Compound & System & Method & Remark & Result \\
\hline
conversion of Al(CH3CH(CH2)CH3)2 and TiF4 into Al(CH3CH(CH2)CH3)2F and TiF3 (all adsorbed) on the aluminum-terminated (110) face of Al3Ti & - & rev-vdW-DF2 & this method puts whole depositions too far uphill & reaction energy (each species adsorbed separately) 0.49 eV \\
bare (100) face of TiN & reaction Mo(PhEt)2 → C16H19Mo* + H* (by C-H scission, on the surface's metal atoms; Mo(PhEt)2 = bis(ethylbenzene)molybdenum) at a full inhibitor layer of trimethoxy(propyl)silane (bound by Si(nPr)(OMe)3 → SiC5H13O2* + CH3O*; 1.7 per nm²), supercell area of 1.78 nm² & optB88-vdW//r2SCAN+rVV10 & not checked against measurements & reaction energy (from the separated reactants to the adsorbed products) 0.46 eV \\
H-transfer step from adsorbed CHOH to the Ru(0001) surface, CHOH* → COH* + H* & - & RPBE//rev-vdW-DF2 & not checked against measurements & reaction energy (each species adsorbed separately) -0.97 eV \\
amorphous HfO2 with 6.7 OH per 100 Å² of surface & reaction Hf(NEtMe)4 → HfC12H32N4(H)* (in which the surface's O-H bond parts, with what it took from the surface in brackets; Hf(NEtMe)4 = tetrakis(ethylmethylamido)hafnium) at a full inhibitor layer of bis(dimethylamino)dimethylsilane (bound by SiMe2(NMe2)2 + H* → SiC4H12N* + C2H7N; 1.7 per nm²), supercell area of 1.19 nm² & r2SCAN+rVV10 & not checked against measurements; a product has no bond to the surface, and might desorb; one patch of a glass that a learned potential made & reaction energy (from the separated reactants to the adsorbed products) -0.72 eV \\
amorphous SiO2 with 4.1 OH per 100 Å² of surface & reaction [C2H3O2]* + AlMe2(OiPr) → Me* + [C2H3O2]AlMe(OiPr) (AlMe2(OiPr) = isopropoxodimethylaluminium) at a full inhibitor layer of acetic acid (bound by AcOH + OH* → C2H3O2* + H2O; 3.4 per nm²), less one molecule per cell,, supercell area of 1.45 nm² & ωB97M-V//r2SCAN+rVV10 & not checked against measurements; one patch of a glass that a learned potential made; the slab has a lower form & reaction energy (from the separated reactants to the adsorbed products) -1.99 eV; reaction energy (from the separated reactants to the separated products) -1.06 eV \\
CH3CH(O)CHN(CH2)CH2(ads) → CH3CHCHN(CH2)CH2(ads) + O(ads) on Si-terminated NiSi2(111) & - & rev-vdW-DF2 & not checked against measurements & reaction energy (each species adsorbed separately) 0.14 eV \\
the reaction Ir(CO)3* → Ir(CO)2* + CO* on Ir(211) & - & r2SCAN+rVV10//rev-vdW-DF2 & this method puts whole depositions too far uphill & reaction energy (each species adsorbed separately) -0.73 eV \\
*SiH2I → *SiH2 + *I on the Co/Si-terminated CoSi(100) facet & - & r2SCAN+rVV10//rev-vdW-DF2 & not checked against measurements; the slab's lower magnetic state isn't used & reaction energy (each species adsorbed separately) 0.15 eV \\
clean GaN(11-20) & reaction Mg(C5H5)2(g) → MgC5H5* + C5H5* (dissociative adsorption; MgC5H5 goes to the Ga atom and C5H5 to the N atom) at two top atoms that surface each other across a trough (bare Ga and bare N), 1.14 nm² cell & HSE06-D3(BJ)//r2SCAN+rVV10 & not checked against measurements; one fragment hasn't reached its own site & reaction energy (from the separated reactants to the product) -0.97 eV \\
CH3NH* → CH3* + NH* on Si-terminated tetragonal WSi2(112) & - & rev-vdW-DF2 & not checked against measurements & reaction energy (each species adsorbed separately) -0.80 eV \\
clean copper (111) surface & reaction [C4H9S]* + RuCp2 → C5H5* + [C4H9S]Ru(C5H5) (RuCp2 = bis(cyclopentadienyl)ruthenium) at a full inhibitor layer of butanethiol (bound by BuSH → C4H9S* + ½ H2; 6.1 per nm²), less one molecule per cell,, supercell area of 1.48 nm² & r2SCAN+rVV10 & not checked against measurements & reaction energy (from the separated reactants to the separated products) 2.83 eV \\
CH3_ad → CH2_ad + H_ad on Mo(110) with a pre-existing CH3 adlayer of density 5.3 nm⁻² & A = 1.12 nm² & r2SCAN+rVV10//rev-vdW-DF2 & not checked against measurements; the layer rearranges into a higher form than its reference, and a lower one may exist & reaction energy (each species adsorbed separately) -0.63 eV \\
hydroxylated m-ZrO2(-111) with 4.5 bridging OH groups per nm² & reaction O-Zr(NMe2)3* → O-Zr(NMe2)(NMeCH2)* + HNMe2 (hydrogen transfer between ligands; following O-H* + Zr(NMe2)4 → O-Zr(NMe2)3* + HNMe2; the grafted Zr is bonded to two O of the surface), surface supercell of 1.33 nm² & ωB97M-V//r2SCAN+rVV10 & not checked against measurements & reaction energy (to the separated products) 2.25 eV; reaction energy (to the separated products, at the best site found) 2.13 eV; reaction energy (to the adsorbed products, before desorption) 0.97 eV; desorption energy of the gaseous product 1.28 eV \\
bare C54-TiSi2(001) & reaction HfCp2Me2 → Hf(C5H5)2Me* + Me* (with further changes of bonds; HfCp2Me2 = bis(cyclopentadienyl)dimethylhafnium), 1.57 nm² cell & rev-vdW-DF2//r2SCAN+rVV10 & not checked against measurements; other bonds change too; the slab has a lower form & reaction energy (from the separated reactants to the adsorbed products) -1.19 eV \\
dimer-reconstructed Si(100)-(2×1) surface with each dimer atom capped by one H & etch step F2(g) → F (on a further Si and a further Si) + F (on a further Si), with the surface's Si-Si parted (the first reaction of F2 near the Si-Ge back bond of (*Ge)2(*SiH)SiH; Ge in place of two of the site's Si neighbours), cell area 1.18 nm² & RPBE//r2SCAN+rVV10 & not checked against measurements & reaction energy (from the separated reactants to the product) -4.68 eV \\
decomposition of surface-bound C2H5 to C2H4* and H* on Ru/Si-terminated CsCl-type RuSi (110) & - & rev-vdW-DF2 & not checked against measurements & reaction energy (each species adsorbed separately) -0.08 eV \\
*CH3N(CH3)CH2C → *CH3N(CH3)CHC + *H on the Al/Ni-terminated NiAl(110) facet & - & rev-vdW-DF2 & not checked against measurements & reaction energy (each species adsorbed separately) 0.02 eV \\
bare W(110) & reaction [C2H3O2]* + Mo(C6H6)2 → [C2H3O2]Mo(C6H6)* + C6H6 at a full inhibitor layer of acetic acid (bound by AcOH → C2H3O2* + ½ H2; 7.4 per nm²), 1.48 nm² cell & optB88-vdW//r2SCAN+rVV10 & not checked against measurements; a structure isn't fully relaxed & reaction energy (from the separated reactants to the adsorbed products) 0.68 eV; reaction energy (from the separated reactants to the separated products) 1.20 eV \\
*CH3CHCH → *CH3CCH + *H on the Ni/Si-terminated NiSi(111) facet & - & r2SCAN+rVV10//rev-vdW-DF2 & not checked against measurements & reaction energy (each species adsorbed separately) 0.01 eV \\
amorphous Al2O3 with 7.2 OH per 100 Å² of surface & reaction O-H* + Ru(PhEt)(Et-chd) → O-Ru(PhEt)(Et-chd·H)* (Ru(PhEt)(Et-chd) = (1-ethyl-1,4-cyclohexadiene)(ethylbenzene)ruthenium), supercell area of 1.11 nm² & r2SCAN+rVV10 & not checked against measurements; one patch of a glass that a learned potential made; the slab has a lower form & reaction energy (from the separated reactants to the adsorbed products) -0.38 eV \\
splitting of the cyclic adsorbate CH(O)CHCHCHCHCH into adsorbed C6H6 and one oxygen adatom on the (211) face of rhodium & - & r2SCAN+rVV10//rev-vdW-DF2 & not checked against measurements; the slab's lower magnetic state isn't used & reaction energy (each species adsorbed separately) -1.18 eV \\
a-SiO_x with x = 1.75 (simulation cell: Si40O70) & reaction Si-Si + H2O → Si-OH + H-Si of one molecule with one Si-Si bond, at one 2.35 Å bond picked for a low product and as typical, with the attacked Si bonded to 3 O and 1 Si, and the leaving Si to 3 O and 1 Si at angles of 102°, 103° and 132° to the bond & r2SCAN+rVV10 & this method missed its lab check on reaction energies; the glass is a bond-switching model & reaction energy (from the free gas and the empty glass, negative if favourable) -0.73 eV \\
the reaction Al(N(CH3)2)Cl* → Al(N(CH3)2)* + Cl* on Al-terminated γ-TiAl(110) & - & r2SCAN+rVV10//rev-vdW-DF2 & this method puts whole depositions too far uphill; the slab's lower magnetic state isn't used & reaction energy (each species adsorbed separately) 0.92 eV \\
reaction SiH2Cl* → SiH2* + Cl* on Si-terminated ZrSi2(021) (axes c < a < b) & - & rev-vdW-DF2 & not checked against measurements & reaction energy (each species adsorbed separately) -0.61 eV \\
reaction cyclo[CH2CH2CHCHCH]* → CpH* + H* on Si-terminated tetragonal MoSi2(112) & - & r2SCAN+rVV10//rev-vdW-DF2 & not checked against measurements; the surface itself rearranges & reaction energy (each species adsorbed separately) -0.27 eV \\
amorphous Si3N4 with 4.3 NH2 and 4.3 NH per nm² & reaction C11H19O2* + H2 → Hthd + H* at a full inhibitor layer of 2,2,6,6-tetramethyl-3,5-heptanedione (enol) (bound by Hthd + NH2* → C11H19O2* + NH3; 1.7 per nm²), 1.16 nm² cell & HSE06-D3(BJ)//r2SCAN+rVV10 & r2SCAN+rVV10 missed its lab check on layers' densities and losses; its edge-sharing tetrahedra may be unusually reactive; one patch of a glass that a learned potential made; the slab has a lower form & reaction energy (from the separated reactants to the adsorbed products) 0.26 eV; reaction energy (from the separated reactants to the separated products) 1.09 eV; desorption energy of the gaseous product 0.83 eV \\
fluorinated wurtzite ZnO(10-10), with 11.9 F per nm² & ligand transfer F* + Zn(CH3)2 → CH3* + ZnF(CH3), which hands CH3 to a top Zn atom (originally bonded to 4 F and 1 O), 1.34 nm² cell & rev-vdW-DF2//r2SCAN+rVV10 & not checked against measurements; other bonds change too; the surface is metastable, as it has a lower form & reaction energy (from the separated reactants to the separated products) 0.37 eV; reaction energy (from the separated reactants to the adsorbed products, before desorption) -0.73 eV; desorption energy of the gaseous product 1.10 eV \\
SiFI(ads) → SiI(ads) + F(ads) on Si-terminated Mo3Si(110) & - & r2SCAN+rVV10//rev-vdW-DF2 & not checked against measurements & reaction energy (each species adsorbed separately) 0.22 eV \\
the reaction NH3* + Cl* → NH2* + HCl* on Al/Sc-terminated Al3Sc(111) & - & RPBE//rev-vdW-DF2 & not checked against measurements & reaction energy (each species adsorbed separately) 1.39 eV \\
decomposition of adsorbed SiH3N(C(CH3)(NCH3))(CH3) to adsorbed Me-amd and SiH3 on Ni-terminated δ-phase Ni2Si(100) (lattice parameters b < a < c) & Me-amd: N,N'-dimethylacetamidinate & RPBE//rev-vdW-DF2 & not checked against measurements & reaction energy (each species adsorbed separately) -0.24 eV \\